First-principles data

formula; space group; system; method; remark; ΔE_sub [eV]
ScNi2B; P3212; Pd substituting for Ni, 1 in 18; PET-OMat-S (machine-learned potential); -; -0.09
La2Pd4GaAs3; C222; point defect In_Pd (site 3 of 3), 1 in 12; r²SCAN; -; 1.52
InSnBr3; R3c; point defect Pb_In, 1 in 6; r²SCAN; doubtful: it includes the strain energy of another functional's geometry; 1.16
Bi4V2O11; P-1; Mo substituting for V, 1 in 4; r²SCAN; -; 2.38
BaSr2O; Fd-3m; point defect Hf_Sr, 1 in 16; rev-vdW-DF2; doubtful: it includes the strain energy of another functional's geometry; 0.30
Pb3CdS2Te2; Pm; point defect Na_Cd, 1 in 4; PBEsol; doubtful; -1.01
orthorhombic PtSi; Pnma; Bi substituting for Pt, 1 in 16; r2SCAN+SOC; doubtful: it includes the strain energy of another functional's geometry; 5.53
trirutile MgBi2O6; -; point defect N_O (site 1 of 2), 1 in 24; PBEsol; -; 4.38
HfTiSe3Te; P3m1; point defect I_Te, 1 in 4; rVV10; -; -0.55
InAlP2; Pm; point defect C_P (site 1 of 6), 1 in 12; PBEsol+D3; doubtful: it includes the strain energy of another functional's geometry; 3.03
CaRu6P4; P-6m2; point defect S_P (9-fold site), 1 in 12; r²SCAN; -; 1.50
Sc8C3NS3; R-3m; Y substituting for Sc (6-fold site), 1 in 16; HSE06; -; 0.64